DFT results

compound; space group; system; functional; remark; result
AlSbTe3(010); No. 11; 8.1 Å slab; HSE06 hybrid DFT; doubtful: it includes the strain energy of another functional's geometry; surface energy 0.05 J/m²
NpOS(100); No. 129; 7.5 Å slab; r2SCAN meta-GGA; -; ionization potential 4.66 eV
LTO CuLa2O4; -; Sc(La), 1 out of 8; r2SCAN+SOC; -; substitution energy 0.75 eV
ordered TiS1.5Se0.5; No. 6; -; r2SCAN+D3(BJ); -; density of states within about 0.4 eV of the Fermi level 0.196 states/eV per atom
ordered Ga0.625Al0.375P0.375As0.625; No. 156; Ga(i) (q = 0), 48-site supercell; DFT (PBEsol); doubtful; "net spin moment of the cell 0.204 μB; largest spin moment on one atom 0.011 μB"
Ge3Y5; No. 193; Co(Ge), doped with 8.33% cobalt; r2SCAN meta-GGA; -; density of states within about 0.4 eV of the Fermi level 0.595 states/eV per atom
YHI2; R3m; -; HSE06+D3(BJ); -; volume 24.9 Å³ per atom
Ni3Pt; No. 194; -; HSE12s; doubtful: the cell isn't fully relaxed; volume 13.2 Å³ per atom
ordered Cs0.5K0.5C(010); No. 62; 14.6 Å slab; HISS; -; electron affinity 0.67 eV
Au3In3Sb; R-3; (10-11) surface, 13.2 Å film; r2SCAN+D3(BJ)-ATM; -; work function 4.29 eV
GaInN3Sc; No. 5; O(i) (q = 0), 36-atom cell, μ_i = μ_i(pure element); DFT-LDA; doubtful: it includes the strain energy of another functional's geometry; formation energy -0.67 eV
ordered ZnS0.75Te0.25; No. 121; -; DD-r2SCANH; -; computed band gap 3.07 eV
CoIr3Ru; -; (001)-oriented slab, approximately 10 Å thick, indexed in the unit cell of the ordered structure; DFT-LDA; -; "density of states within about 0.2 eV of the Fermi level 1.251 states/eV per atom; spin polarisation near the Fermi level -0.49 %; largest spin moment on one atom 1.124 μB"
InAl4AsSbP3; Cm; -; PET-OMat-S (machine-learned potential); -; "shear modulus (Hill average) 37.02 GPa; Young's modulus (Hill average) 93.54 GPa; highest zone-centre vibration of the computed cell 412.1 cm⁻¹; energy of mixing from InAl4AsSb4 and InAl4AsP4 in the Imm2 structure 27.74 meV/atom; Poisson's ratio (Hill average) 0.263; Vickers hardness (empirical estimate) 5.590 GPa"
MoAl4; Cm; Bi substituting for Al (site 1 of 7), 4.17% Bi; r2SCAN+SOC; -; density of states within about 0.4 eV of the Fermi level 0.195 states/eV per atom
Li2O(100); No. 136; 10.7 Å slab; SevenNet-0 (machine-learned potential); -; surface energy 0.67 J/m²